{"compound": "ZrTiSiGe", "space_group": "Pm", "system": "at 12 GPa", "method": "LDA", "volume [Å³/atom]": 15.0}
{"compound": "TaVS5", "space_group": "Pm", "system": "at 10 GPa", "method": "PBEsol", "volume [Å³/atom]": 15.9}
{"compound": "trigonal ordered Hf0.5Zr0.5N", "space_group": "P-3m1", "system": "P-3m1 order with 25% unlike pairs", "method": "PBE", "volume [Å³/atom]": 11.9}
{"compound": "hexagonal ordered Cd0.75Zn0.25O", "space_group": "P-6m2", "method": "MACE-MPA-0 (machine-learned potential)", "volume [Å³/atom]": 15.2}